Crystal, Space group, System, experiment, Theory, Remark, EA [eV]
ordered AlP0.6As0.4(11-20) surface, R3m, 5.9-Å-thick slab, -, PBEsol, -, 5.2
Al3SbAs2(11-20) surface, P3m1, 4.2-Å-thick slab, -, WC, -, 3.6
CuInTe2 (copper indium telluride), P-4m2, "ultrathin sheet, 1 ML", -, HSE06, -, 3.4
ordered Hf0.5Ti0.5Si0.5Ge0.5Te4, -, ultrathin sheet, -, r2SCAN, doubtful, 4.1
ordered WS1.5Se0.5, Pmc21, "ultrathin sheet, 2 monolayers", -, PBE+D3(BJ), doubtful, 4.3
Sc4AlInN6(010) surface, C2/m, 9.4-Å-thick slab, -, PBEsol, -, 2.6
CdAs(001) surface, Pbca, 8.2-Å-thick slab, -, PBE+D4, -, 3.8
SrHfSbBi, R3m, "(11-20) surface, 4.3 Å film", -, PBEsol, -, 3.5
ordered Hg0.5Zn0.5Se0.5Te0.5(11-20) surface, P3m1, 12.9-Å-thick slab, -, r2SCAN, -, 4.5
MoSeTe, P3m1, "ultrathin sheet, 1 ML", -, LDA, doubtful, 4.2
beta-InGaO3(100) surface, -, 12.7-Å-thick slab, -, HSE06@PBE, -, 4.6
TiO2 (titanium dioxide), Pnma, "(001) facet, 4.5-Å-thick slab", "TiO2 (phase not stated): electron affinity = 4.2 eV (approximate, solar cell photoanode)", PBEsol, -, 4.2
double perovskite Cs2AgInF6, Fm-3m, "(110) surface, 9.6 Å film", -, PBEsol, -, 3.9
Ba2CdAs2(100) surface, Cmc21, 6.8-Å-thick slab, -, PBEsol, -, 2.8
fluorite cadmium fluoride(111) surface, Fm-3m, 12.5-Å-thick slab, "CdF2 (fluorite, Fm-3m): electron affinity = 4 eV (single crystal, photoemission yield)", HSE06@PBE, -, 4.7
ordered ZnS0.5Te0.5(11-20) surface, R3m, 6.1-Å-thick slab, -, LDA, -, 3.9
HfSTe, -, ultrathin sheet, -, RPBE, doubtful, 4.7
ZnTiSb2, R3m, "ultrathin sheet, 4 monolayers", -, optB88-vdW, doubtful, 4.5
MgZn2Te3, P3m1, "(11-20) surface, 8.7 Å film", -, SCAN, -, 3.2
ordered Ga0.75Al0.25P0.75As0.25(11-20) surface, R3m, 3.9-Å-thick slab, -, PBEsol, -, 3.8
ZnWO4, P2/c, "(001) surface, 7.5 Å film", -, HSE06, -, 4.5
Ba3ZnP2S, P4/mmm, "(110) surface, 16.5 Å film", -, HSE06@PBE, -, 2.8
LaTaO4, P2/c, "(010) surface, 17.0 Å film", -, r2SCAN, -, 2.6
ordered Cd0.5Zn0.5Te, -, "slab cut parallel to the (11-20) plane, slab thickness ca. 9 Å, Miller indices {110} in the underlying cubic lattice, S substitution at the outermost Te positions", -, PBEsol, -, 4.0